When the aqueous-phase peracetic acid oxidation of the Ge-Si bond in a GeH(GeH3)(SiH3)-SiH3 cluster representing SiGe (3 extra explicit waters, c(etchant) = 1 mol/L, oxidation in one step) is calculated with PBE0-D3(BJ)/SMD//B3LYP-D4 (remark: this method missed its lab check; the change with temperature is unreliable; ωB97M-V's barriers for Ge and SiGe are far above those from measured etch rates), the common logarithm of the transition-state theory (TST) rate per bond per second in 1 molar etchant at 80 °C is -3.1.
When the dissociation of adsorbed SiH4 into adsorbed SiH3 and H on Cl-precovered Rh(111) (7.0 Cl atoms per nm²) (simulation cell of 1.01 nm² in the surface plane) is calculated with optB88-vdW//rev-vdW-DF2 (remark: the same calculation in rev-vdW-DF2 missed its lab check on clean surfaces' barriers; an adsorbed state may be short-lived), the reverse reaction barrier with respect to separately adsorbed products is 0.09 eV.
When polar orthorhombic (Pca21) ZrO2 with La on 3.12% of the cation sites, Ga on 3.12% of the cation sites and compensating vacancies on 1.56% of the O sites (stress-free, one quasi-random Zr30LaGaO63 cell, single domain, axis 1 the long one and 3 along the polarization as counted from fluorite) is calculated with DFT (LDA) (remark: not checked against measurements), the d33 piezoelectric coefficient is -4.8 pm/V, the d31 piezoelectric coefficient is -0.2 pm/V, the d32 piezoelectric coefficient is -3.9 pm/V, the d15 piezoelectric coefficient is -1.5 pm/V, the d24 piezoelectric coefficient is 7.2 pm/V and the thin-film piezoelectric coefficient d33,f along c, substrate-clamped is -6.21 pm/V.
When the P⁻ + H channel of DEA to gaseous PH is calculated with r2SCAN-D4//ωB97X-D3(BJ) (remark: not checked against measurements), the thermochemical reaction threshold ΔE(0 K) is 2.34 eV.